Simulation summary

When the second transition state in the aqueous cleavage of the B-O bond of B(OH)2-OSi(OH)3 (a cluster model of borosilicate glass) by OH⁻ (6 further explicit waters, etchant at 1 mol/L, associative path; at this point: 2 H transfers) is calculated with ωB97M-V/SMD//B3LYP-D4, the Wiberg bond index of the B–O bond to the leaving group is 0.79, the intrinsic atomic orbital partial charge on the central boron atom is 0.87 e and the IAO charge q(O) of the leaving atom is -0.92 e.
When the fourth transition state in the aqueous cleavage of the B-O bond of B(OH)2-OSi(OH)3 (a cluster model of borosilicate glass) by water (2 further explicit waters, in pure water, associative path; at this point: B-O breaks and H transfer) is calculated with ωB97M-V/SMD//B3LYP-D4, the Wiberg bond index of the B–O bond to the leaving group is 0.55, the intrinsic atomic orbital partial charge on the central boron atom is 0.90 e and the IAO charge q(O) of the leaving atom is -0.86 e.